the reaction Si3H8* → SiH3SiHSiH3* + H* on Si-terminated TaSi2(10-12) precovered with 7.9 CH3 per nm², 1.53 nm² cell / harmonic transition-state theory on optB88-vdW//rev-vdW-DF2 (remark: the same calculation in rev-vdW-DF2 missed its lab check on clean surfaces' barriers; the surface itself rearranges; the layer rearranges into a higher form than its reference, and a lower one may exist; an adsorbed state may be short-lived; the layer has a lower arrangement that the search missed; the saddle has no imaginary mode on a rigid slab; counts from the reactant's rearranged layer; the top may be too high, as its layer is in a higher form than the reactant's; the saddle is mainly another motion than the bond's breaking; further bonds break past the saddle) / log10 of the site-normalized backward rate constant in s⁻¹ at unit coverages, 300 °C -6.3
α-cristobalite SiO$_2$(101) with a single-silanol density of 4.9 nm⁻², band of the O-H stretch of weakly hydrogen-bonded OH bonded to Si (the higher in wavenumber of 2 such; one mode per cell) at the reacting site after the step O-H* + BCl3 → O-BCl2* + HCl, 1.6 nm² surface cell / PBEsol (remark: such values missed their lab check in r2SCAN+rVV10; the product may have lower forms) / harmonic frequency ω 3595 cm-1